Computed values

a-SiO2 capped with 2.1 trimethylsiloxy and 2.1 OH groups per nm², C atom (in C4H8O; bonded to H, O and C, and to C of the surface) of reacted butanal (turned into C5H11O (with CH3 from the slab, on Si)), coverage 0.69 per nm² / r2SCAN on r2SCAN+rVV10 geometries (remark: one small patch, and a learned potential made the glass; the surface is metastable, as it has a lower form; other products may be lower) / Bader charge of C (ground state): 0.54 e / Bader charge of C (with the core hole, counting its charge): -0.56 e / adsorbate's gain of Bader electrons with the core hole (which overstates the charge transfer): 0.65